Computed values

When Sc2(CN2)3 (scandium carbodiimide) [#167] is calculated with HSE06 hybrid DFT, the calculated band gap is 4.71 eV.
We ran r2SCAN with spin-orbit coupling on ordered ZnTe0.75Se0.25 [#215] and found that its split-off energy of the valence edge in r2SCAN is 0.768 eV, its spin splitting at the valence edge in r2SCAN is 0.000 meV, its spin splitting at the conduction edge in r2SCAN is 0.000 meV, its linear coefficient of the conduction edge's spin splitting in r2SCAN is 0.00 eV Å and its share of Rashba's pattern in the conduction edge's spins in r2SCAN is 0.00 %.
We ran r2SCAN meta-GGA on Cu2LaSb2 [#63] and found that its volume is 22.4 Å³ per atom.
We ran HSE06 with spin-orbit coupling where it matters, at 300 K on GaZn2AsN4 [#82] and found that its density-of-states mass of the electrons in HSE06 is 0.22 mₑ.
We ran a hydrogen-like model (on r2SCAN's band mass) on a silver self-interstitial in MgAg2GeO4 [#82] (remark: a hydrogen-like estimate) and found that its defect's donor level, below the conduction-band bottom is 0.05 eV and its defect's deepest level, from the nearer band edge is 0.05 eV.
When the (001) face of PbSe2 (lead diselenide) [#140] is calculated with r2SCAN meta-GGA (remark: on (001), C next to Pb, H to Se), the barrier to splitting adsorbed CH4 in r2SCAN is 2.51 eV, the barrier to splitting gaseous CH4 in r2SCAN is 2.433 eV and the transition-state energy for splitting CH4 in r2SCAN is 2.43 eV.
We ran r2SCAN meta-GGA on In4RhCa [#51] and found that its bulk modulus is 68 GPa.
When Zn4HgSe4S [#44] is calculated with r2SCAN meta-GGA, the bulk modulus is 64 GPa.